Q: What does rev-vdW-DF2 give for an ordered monolayer of the sulfonic acid C8H18O3S (R-SO3H → RSO3* + ½ H2, R = octyl) on clean tantalum (110) surface (remark: this kind of calculation missed its lab check)?
A: The packing density with the lowest energy per molecule (out of 3.72, 4.35 and 5.21) is 4.35 molecules/nm².

Q: What does optB88-vdW on rev-vdW-DF2 geometries give for an ordered monolayer of the carboxylic acid C9H18O2 (R-COOH → RCOO* + H*, R = octyl, H* on a surface anion) on unmodified GaN (10-10) surface (remark: this kind of calculation missed its lab check)?
A: The packing density with the lowest energy per molecule (out of 2.43, 3.04 and 4.06) is 3.04 molecules/nm².

Task: estimate the BEEF-vdW on rev-vdW-DF2 geometries result for an ordered monolayer of the carboxylic acid C7HF5O2 (R-COOH → RCOO* + ½ H2, R = pentafluorophenyl) on clean rhodium (111) surface (remark: this kind of calculation missed its lab check).
Answer: packing density with the lowest energy per molecule (out of 2.68, 3.22 and 4.02) 4.02 molecules/nm²

Task: estimate the BEEF-vdW on rev-vdW-DF2 geometries result for an ordered monolayer of the carboxylic acid C13H23F3O2 (R-COOH → RCOO* + ½ H2, R = 12,12,12-trifluorododecyl) on clean gold (111) surface (remark: this kind of calculation missed its lab check; without the herringbone reconstruction).
Answer: packing density with the lowest energy per molecule (out of 3.43, 3.92 and 4.58) 3.43 molecules/nm²